Computed values

The point defect W$_{\mathrm{i}}$ in gallium(III) arsenide (GaAs) (neutral charge state) was studied in DFT-HSE06 (remark: from a small supercell, whose images affect the defect strongly), where its W–Ga distance to the 4 nearest Ga neighbors equals 2.56 Å, its force constant k of the W–Ga stretch (4 nearest Ga atoms) equals 5.5 eV/Å², its W–As distance to the 6 nearest As neighbors equals 2.85 Å and its force constant k of the W–As stretch (6 nearest As atoms) equals 2.9 eV/Å².